| Formula | Symmetry | Case | Theory | Remark | Formation energy [eV] |
|---|---|---|---|---|---|
| Zr4Au3In | P4/mmm | neutral Zr-on-In antisite, 32-atom cell, from the pure elements | HSE06 hybrid DFT | doubtful: it includes the strain energy of another functional's geometry | 1.07 |
| Nb5Au2 | I4/mmm, No. 139 | neutral oxygen interstitial (O(i)), 35-atom cell, Nb-rich growth conditions | HSE06 hybrid DFT | doubtful: it includes the strain energy of another functional's geometry | -3.86 |
| Hf7C3 | R-3m, No. 166 | neutral vacancy on the hafnium sublattice (V(Hf)) (site 1 of 4), 30-atom cell, Hf-rich growth conditions | MACE-MPA-0 (machine-learned potential) | - | 2.46 |
| Sc3In2Al | P4/mmm, No. 123 | neutral vacancy on the scandium sublattice (V(Sc)) (next to 8 In and 4 Sc), 24-atom cell, μ_i = μ_i(pure element) | r2SCAN meta-GGA | - | 1.30 |